Ba2Ir3O8 [C2/m] by DFT-r2SCAN => average self-force constant of Ba 103 N/m, average self-force constant of Ir 560 N/m, average self-force constant of O 207 N/m